Simulation summary

Cl<sub>6</sub>CrNaTl<sub>2</sub>(10-10) slab (space group P-3m1, trigonal), 6.0 Å slab
functional: r2SCAN+SOC
ionization energy: 6.5 eV

PdPtTe<sub>4</sub>(110) slab (space group C2/m, monoclinic), 11.9 Å slab
functional: r2SCAN
electronic DOS in a window of about ±0.2 eV centered on the Fermi energy: 0.419 states/eV per atom

LaNiSc<sub>2</sub> (space group P4/mmm, tetragonal), Mn incorporated on the Ni sublattice, 1/8 substitution
functional: r2SCAN+rVV10
electronic DOS in a window of about ±0.4 eV centered on the Fermi energy: 1.052 states/eV per atom

CoGe<sub>2</sub>Ir (space group P4/mmm, tetragonal)
functional: PBEsol
ΔE<sub>f</sub>: -0.1 eV per atom

GaO<sub>7</sub>ScSi<sub>2</sub> (space group C2, monoclinic)
functional: HSE06
ΔE<sub>f</sub>: -2.9 eV per atom

AuGe<sub>2</sub>Zr<sub>2</sub>(100) slab (space group P4/mbm, tetragonal), 3.4 Å slab
functional: PBEsol
electronic DOS in a window of about ±0.2 eV centered on the Fermi energy: 0.854 states/eV per atom

GaIn<sub>2</sub>N<sub>5</sub>Sc<sub>2</sub> (space group R-3m, rhombohedral), neutral antisite In on the Sc sublattice, simulation box of 30 atoms
functional: HSE06
mean radial displacement of the defect's first coordination shell (positive outward): 0.044 Å
largest displacement of a host atom: 0.048 Å

fluorite-type PtSn2 (space group Fm-3m), (110) surface, 9.1 Å film
functional: HSE06
theoretical band gap: 0.0 eV

AsP<sub>3</sub> (space group R3, rhombohedral), neutral As interstitial, simulation box of 36 atoms
functional: r2SCAN
largest displacement of a host atom: 2.090 Å

ScZrZn2 (space group P4/mmm), (110) surface, 4.6 Å film
functional: HSEsol+SOC
theoretical band gap: 0.0 eV

Ir<sub>2</sub>Si (space group Fm-3m, cubic)
functional: HSE06
theoretical band gap: 0.0 eV

AlGa<sub>2</sub>Sc<sub>2</sub> (space group P4/mbm, tetragonal), neutral vacant Ga site, simulation box of 30 atoms
functional: r2SCAN
mean radial displacement of the defect's first coordination shell (positive outward): -0.001 Å
largest displacement of a host atom: 0.143 Å

As<sub>3</sub>Fe<sub>2</sub>Ti<sub>4</sub>, (010)-oriented film, ~11 Å thick ({10-10} of the parent hexagonal lattice), outermost Ti replaced by Zr
functional: optPBE-vdW
workfunction: 3.8 eV

La4AuBr5 (space group C2/m), Te substituting for Br (site 2 of 3), 1 in 15
functional: PET-OMat-S (machine-learned potential)
substitutional energy: 0.8 eV

AuBaBiPtSb(010) slab (space group P2<sub>1</sub>/m, monoclinic), 7.2 Å slab
functional: PBEsol
remark: doubtful
electronic DOS in a window of about ±0.2 eV centered on the Fermi energy: 0.642 states/eV per atom

Ca3MgMo4O16 (space group C2)
functional: HSE06
remark: doubtful: it includes the strain energy of another functional's geometry
mixing enthalpy with respect to P2/c MgMoO<sub>4</sub> and P2/c CaMoO<sub>4</sub>: 35.82 meV per atom

CuHfS<sub>3</sub>Tl(110) slab (space group Cmcm, orthorhombic), 10.6 Å slab
functional: HSE06
average nearest-neighbour interatomic distance: 2.450 Å
vertical distance between the film's topmost and bottommost nuclei: 10.22 Å
minimum nearest-neighbour distance: 2.206 Å

potassium hexabromoosmate(110) slab (space group C2/m, monoclinic), 11.7 Å slab
functional: HSE06
conduction band minimum below the vacuum level: 4.8 eV

I<sub>3</sub>Li<sub>2</sub>Tl (space group P-4m2, tetragonal), Cd incorporated on the Tl sublattice, 1/4 substitution
functional: r2SCAN
total spin moment m<sub>s</sub> of the cell: 1 μ_B

PdGeBi (space group C2/m)
functional: MACE-MPA-0 (machine-learned potential)
ΔE<sub>f</sub>: -0.2 eV per atom

LaCu2P2 (space group I4/mmm), (100) surface, 5.8 Å film
functional: r2SCAN+SOC
electronic DOS in a window of about ±0.2 eV centered on the Fermi energy: 0.497 states/eV per atom

TaTi(100) slab (space group P4/nmm, tetragonal), 4.9 Å slab
functional: HSE06
electronic DOS in a window of about ±0.2 eV centered on the Fermi energy: 0.910 states/eV per atom

GaTaO4 (space group C2/m), (110) surface, 7.2 Å film
functional: HSE06
conduction band minimum below the vacuum level: 2.7 eV

Cd<sub>10</sub>S<sub>2</sub>Se<sub>5</sub>Te<sub>3</sub> (space group Pm, monoclinic)
functional: PET-OMat-S (machine-learned potential)
Voigt–Reuss–Hill shear modulus: 14.81 GPa
aggregate Young's modulus Y (VRH): 39.76 GPa
maximum zone-centre phonon frequency ω<sub>max</sub> of the modelled cell: 253.5 1/cm
mixing enthalpy with respect to Cm Cd<sub>5</sub>STe<sub>4</sub> and Cm Cd<sub>5</sub>SSe<sub>4</sub>: 7.413 meV per atom
Voigt-Reuss-Hill Poisson ratio ν<sub>VRH</sub>: 0.342
polycrystalline longitudinal sound velocity: 3.420 km/s

BrCaO (space group C2/m, monoclinic), nanosheet, 1 layer thick
functional: MACE-MPA-0+D3(BJ) (machine-learned potential)
ΔE<sub>f</sub>: -2.3 eV per atom

L12 TiCo3 (space group Pm-3m), As substituting for Co, 1 in 24
functional: PBEsol
remark: doubtful: the cells may be in different spin or electronic states, so their differences needn't come from the stated change
average distance from the impurity site to the 12 nearest atoms: 2.546 Å
volume change per atom: -0.748 %

Cu<sub>2</sub>MgPdSc<sub>4</sub> (space group R-3m, rhombohedral)
functional: PBEsol
stiffness matrix element C33: 141.8 GPa
stiffness matrix element C44: 27.75 GPa
Voigt-Reuss-Hill Poisson ratio ν<sub>VRH</sub>: 0.331
polycrystalline longitudinal sound velocity: 5.062 km/s
transverse acoustic velocity v<sub>T</sub> in polycrystalline form: 2.543 km/s
Debye characteristic temperature from elastic data: 323.6 K

Cr<sub>3</sub>Cu<sub>2</sub>S<sub>8</sub>Sb (space group R-3m, rhombohedral), Fe incorporated on the Cu sublattice, 1/4 substitution
functional: PBEsol+DMFT
largest persistent d-electron local moment in the paramagnet: 2.977 μ_B
largest instantaneous d-shell moment m<sub>inst</sub>: 3.233 μ_B

Al<sub>2</sub>Mo<sub>2</sub>Ti, (100)-oriented film, thickness ≈ 10 Å, indices referred to the ordered cell
functional: HISS
theoretical band gap: 0.0 eV

Ga<sub>2</sub>MgY<sub>2</sub> (space group P4/mbm, tetragonal)
functional: HSE06
remark: doubtful: it includes the strain energy of another functional's geometry
ΔE<sub>f</sub>: -0.6 eV per atom

Ga<sub>5</sub>Ir<sub>6</sub>Ni(001) slab (space group Immm, orthorhombic), 6.4 Å slab
functional: HSE06
electronic DOS in a window of about ±0.2 eV centered on the Fermi energy: 0.435 states/eV per atom
near-E<sub>F</sub> spin polarization: 5.44 %
maximum spin magnetic moment on a single atom: 1.283 μ_B

lead selenide (space group P-3m1, trigonal), neutral vacant Pb site, 36-atom supercell, Pb-rich conditions
functional: r2SCAN
remark: doubtful
formation energy E<sub>f</sub>: 1.5 eV